First-principles data

We ran r2SCAN on an O atom (of a hydroxyl; neighbours Zn at 2.07 Å (which has 5 O), Zn at 2.09 Å (5 O), In at 2.26 Å (7 O); H at 0.988 Å; 0.99 Å from the defect) at interstitial H (charge +1; as a hydroxyl; nearest metals Zn at 2.2 Å, Zn at 2.4 Å, Zn at 2.7 Å, In at 2.7 Å and In at 2.9 Å) in amorphous InGaZnO4 (remark: such values missed their lab check; a learned potential made the glass) and found that its quadrupole coupling C_Q of ¹⁷O is -5.10 MHz and its field-gradient asymmetry η is 0.35.